Calculated properties

Task: estimate the r2SCAN result for PbMgF4 [Cmcm] (on the lattice of BaMgF4).
Answer: avg. NN distance r_NN 2.066 Å and average distance from the Pb site to its 8 nearest neighbors 2.664 Å

Q: What does r2SCAN give for α-tin(II) sulfide (+1.6% biaxial strain in the (001) plane, other dimensions held)?
A: The avg. NN distance r_NN is 2.626 Å, the d_min(Sn–first shell) is 2.626 Å and the maximum first-shell Sn–neighbour separation r_max is 2.660 Å.

Task: estimate the r2SCAN result for SnCN2 [R-3m] (on the lattice of ZnCN2).
Answer: avg. NN distance r_NN 1.464 Å and average distance from the Sn site to its 6 nearest neighbors 2.175 Å

Q: What does r2SCAN give for ZnSn2O5 [C2/c] (on the lattice of ZnGe2O5)?
A: The avg. NN distance r_NN is 1.861 Å and the mean first-shell distance at the Sn site is 1.927 Å.

Q: What does r2SCAN give for Zr4W [I4/m] (on the lattice of Ta4W)?
A: The avg. NN distance r_NN is 2.737 Å and the average distance from the Zr site to its 14 nearest neighbors is 3.036 Å.

Q: What does HSE06 give for SiGe4C3 [I-42m] (+4.5% biaxial strain in the (100) plane, other dimensions held)?
A: The avg. NN distance r_NN is 2.105 Å, the d_min(Ge–first shell) is 2.062 Å and the maximum first-shell Ge–neighbour separation r_max is 2.337 Å.

Task: estimate the r2SCAN result for Au4Ge [I-42m] (on the lattice of Au4Si).
Answer: avg. NN distance r_NN 2.528 Å and average distance from the Ge site to its 8 nearest neighbors 2.535 Å

Task: estimate the HSE06 result for beta-germanium(IV) nitride (+3% biaxial strain in the (11-20) plane, other dimensions held).
Answer: avg. NN distance r_NN 1.862 Å, d_min(Ge–first shell) 1.855 Å and maximum first-shell Ge–neighbour separation r_max 1.880 Å